Simulation summary

| crystal | space group | case | method | result |
|---|---|---|---|---|
| IrInSn | P4/nmm | spin polarisation off | DFT-r2SCAN | shear modulus 35 GPa; Young's modulus 97 GPa |
| ThCoAl | C2/m | - | DFT-r2SCAN | calculated band gap 0.00 eV |
| HoTiSi | P4/nmm | - | DFT-r2SCAN | volume 20.3 Å³ per atom |
| MgNi2O5 | P-1 | - | r2SCAN+U | formation energy -1.22 eV per atom |
| NiNb2O6 (nickel niobate) | P42/mnm | - | PBEsol+DMFT at 600 K | magnetic ions' share of the states at the poorer edge of that gap 1 % |
| Lu4W3Mo3O24 | C2 | - | DD-RSH-CAM with spin-orbit coupling | calculated excess of the least direct gap over the band gap by DD-RSH-CAM 0.03 eV |
| KNaSrSn | F-43m | - | DFT-HSE06 | calculated least direct gap 1.30 eV |
| La2ScRh3 | R-3m | - | DFT-PBE | calculated band gap 0.00 eV |